First-principles data

With r2SCAN, we obtain for ScB12 (Fm-3m) a magnetic moment of 0.0 μB/atom.